Computed values

AM05+U run on ZnAl2SnN4 (Cm) (remark: doubtful: it includes the strain energy of another functional's geometry) finished: energy relative to the Pm order with 46% unlike pairs = -22.00 meV/atom